Computed values

formula  space group  system  functional  remark  result
rock-salt strontium monotelluride  -  -1.2% biaxial strain in the (110) plane  DFT (PBEsol)  doubtful  electron effective mass 0.33 mₑ
GeSiC2  P-6m2  -  PBE+D3(BJ)  -  mean atomic volume 14.5 Å3/atom